Simulation summary

HSE06 ΔSCF on r2SCAN+rVV10 geometries predicts that an N atom (in C4H12N2Sn; bonded to 2 C and Sn) of the adsorbed product of the step O-Sn(NMe2)3* + H → O-Sn(NMe2)2* + HNMe2 (earlier: Sn(NMe2)4 binds at O-H and loses NMe2 as HNMe2) on SiO₂(101) (α-cristobalite, single SiOH: 4.9 nm⁻²) (adsorbed at an areal density of 0.61/nm²) (remark: not checked against measurements; the product may have lower forms; about the mean of a spin-split line) has a ΔBE(N 1s) relative to N bound to 2 C and Sn in TDMASn vapor of 0.13 eV.